* CoGa<sub>5</sub> in No. 140: r²SCAN density of states within about 0.4 eV of the Fermi energy 0.324 states/eV per atom
* Ti6CuZn in P4/mmm, neutral Ti vacancy (next to 2 Cu, 8 Ti and 2 Zn), 32-atom cell: PBEsol (remark: doubtful: the average over energy may be far from the value at the Fermi level itself, and can even change the other way) density of states within about 0.4 eV of the Fermi energy 1.373 states/eV per atom
* UAs in Pm-3m, neutral U vacancy, 32-atom cell: LDA density of states within about 0.4 eV of the Fermi energy 2.418 states/eV per atom, spin polarization near the Fermi level 70.99 %, total spin moment m<sub>s</sub> of the cell 34.5 μB, maximum spin magnetic moment on a single atom 1.956 μB
* InLa<sub>2</sub>Rh<sub>4</sub>Sn<sub>3</sub> in No. 115, neutral native rhodium interstitial, 30-atom cell: HSE06 density of states within about 0.4 eV of the Fermi energy 0.430 states/eV per atom
* GaHf<sub>2</sub>N in No. 194, neutral oxygen interstitial, 32-atom cell: r²SCAN density of states within about 0.4 eV of the Fermi energy 0.285 states/eV per atom
* niobium(IV) carbide in No. 187: MS2 density of states within about 0.4 eV of the Fermi energy 0.757 states/eV per atom
* B2 RuAl in Pm-3m: mBEEF density of states within about 0.4 eV of the Fermi energy 0.724 states/eV per atom
* RhCoP in P4/nmm, neutral Co vacancy, 24-atom cell: PBEsol density of states within about 0.4 eV of the Fermi energy 0.816 states/eV per atom